Computed values

Q: What does CCSD(T)//PBE0-D3(BJ) give for the gas-phase reaction Sn(allyl)Me3 → SnMe3 + allyl (remark: not checked against measurements; the program warned about an electronic state)?
A: The bond dissociation enthalpy at 298 K is 235.7 kJ/mol.

Q: What does rev-vdW-DF2 give for the reaction SiHI2* → SiI2* + H* on Si-terminated C49-TiSi2(021) (axes a < c < b) (remark: a lower path, on which other bonds change too, may exist)?
A: The Si-H distance in the transition state (breaking bond) is 2.14 Å, the magnitude of the transition state's imaginary frequency (rigid slab) is 116 cm-1, the net Bader charge on the adsorbate in the transition state is -0.76 e and the zero-point correction to the forward barrier is -0.05 eV.

Task: estimate the r2SCAN+rVV10//rev-vdW-DF2 result for scission of surface-bound COOH into surface-bound CO and OH on Mo(110) (remark: not checked against measurements).
Answer: reaction energy (each species adsorbed separately) -1.26 eV

Q: What does r2SCAN+rVV10//rev-vdW-DF2 give for BH2* dissociation to BH* + H* at the (111) surface of nickel (remark: not checked against measurements)?
A: The reaction energy (each species adsorbed separately) is -0.12 eV.